Simulation summary

Sr₉Cu₂Zn₄O₁₄ (C2/m), fluorine-on-oxygen substitution, site 4i at 0.08 0 0.59, in the growth that favours it most / r²SCAN with HSE06 band edges / defect formation energy at mid-gap 0.99 eV
TaCoGe (Pnma), (100) surface, ending in Ta over Co / r2SCAN / mean of the two principal surface stresses (tension positive) -1.6 N/m
CdAs₂ (I4₁22), (110) face, terminated by half a layer of Cd over 2 As / r²SCAN+rVV10 / mean E_surf 0.66 J m-2 / directionally averaged mean tensile surface stress f -0.3 N/m
TiS₁.₄₈₆Se₀.₅₁₄ (P3̄m1), random mixed crystal / HSE06 / calculated band-gap energy 0.47 eV
HfOS (P213), interstitial S / DD-RSH-CAM / trap level Et − Ev (2+/0) 0.91 eV / trap depth Ec − Et (2+/0) 3.45 eV / trap level Et − Ev (0/2-) 3.32 eV / trap depth Ec − Et (0/2-) 1.04 eV
CaMg(AsO₄)F (C2/c), fluorine vacancy / HSE06 / trap level Et − Ev (1+/1-) 4.23 eV / trap depth Ec − Et (1+/1-) 2.09 eV
EuAuIn4 (Cmcm), (010) surface, ending in half a plane of In over In / r2SCAN / workfunction 4.14 eV
Sb₂Se₃ (C2/m), antimony interstitial, in the growth that favours it most / r²SCAN+rVV10 with HSE06 band edges (remark: further charges may be stable) / defect formation energy at mid-gap 1.17 eV
SrMg₂SbAs (P3̄m1), random mixed crystal / r²SCAN+rVV10 / atomic volume 27.4 Å3/atom
ZnSe, Bᵢ diffusion, zinc-blende, charge state +1 / RPA+ on r²SCAN's orbitals (remark: this method missed its lab check) / migration energy barrier for 3D percolation 0.59 eV
BaSi₆ON₈ (Imm2), antisite nitrogen on the oxygen sublattice / DD-RSH-CAM (remark: further charges may be stable) / trap level Et − Ev (0/1-) 2.28 eV / trap depth Ec − Et (0/1-) 4.44 eV
CaCu₂O₄ (I4₁/a), copper interstitial / r²SCAN with HSE06 band edges / number of unpaired spins in charge state +3 0.00 / number of unpaired spins in charge state +2 1 / number of unpaired spins in charge state +1 0.00 / number of unpaired spins in charge state 0 1
YCuSnS₃ (Pnma) / r2SCAN / calculated Eg^dir 1.68 eV / calculated Eg^SOC 1.57 eV
NbNiAs (Pnma), (210) surface, ending in As over Nb / r2SCAN / mean of the two principal surface stresses (tension positive) 3.3 N/m
CaAlTaO5 (C2/c), Ti on Ta's site / r²SCAN with HSE06 band edges (remark: further charges may be stable) / zero-phonon line for electron capture in charge state 0 4.43 eV / Franck-Condon shift dFC for capture of an electron by a center of charge 0 1.44 eV / average phonon energy ⟨ħω⟩ for electron trapping at a defect of charge 0 60 meV / HR factor S, lower limit (e⁻ capture, charge state 0) 24.1 / classical nonradiative multiphonon (NMP) barrier for electron capture in charge state 0 1.55 eV / peak emission energy Eem for electron capture at charge 0 (if radiative) 2.99 eV
Heusler ScNi₂Ga, (100) face, terminated by half a layer of Ni over ScGa / r2SCAN / mean of the two principal surface stresses (tension positive) 1.4 N/m
Ba₃Ga₁₀GeO₂₀ (C2/m), (110) face, terminated by O over Ga and O, from the bulk band edges / r2SCAN / electron affinity 3.54 eV
thortveitite (Sc₂Si₂O₇) (C2/m), magnesium-on-scandium substitution / r²SCAN with HSE06 band edges (remark: further charges may be stable) / trap level Et − Ev (0/1-) 1.54 eV / trap depth Ec − Et (0/1-) 4.85 eV
FeSi64 (P-43m), (100) surface, ending in 8 Si over 8 Si, 8 Si, 8 Si, 8 Si, 8 Si and FeSi8 / r2SCAN / workfunction 4.80 eV
β-La₂WO₆, lanthanum vacancy, site 4a at 0.24 0.05 0.17, in the growth that favours it most / r²SCAN with HSE06 band edges (remark: further charges may be stable) / defect formation energy at mid-gap 1.51 eV
OI-HfO₂, interstitial hydrogen atom / r²SCAN with HSE06 band edges / trap level Et − Ev (1+/1-) 4.18 eV / trap depth Ec − Et (1+/1-) 1.79 eV
CaSi(BO₃)₂ (R3̄), boron vacancy / r²SCAN with HSE06 band edges / FWHM at room temperature of the luminescence from electron capture by a centre of charge -1 0.70 eV
wurtzite GaN (P6₃mc), interstitial hydrogen atom / r2SCAN / metastable trap level Et − Ev (0/1-) 1.48 eV
TaRuTe4 (Pmn21) / r²SCAN+rVV10 / d_interlayer (bulk) 6.68 Å / distance of closest approach between atoms of different layers 3.78 Å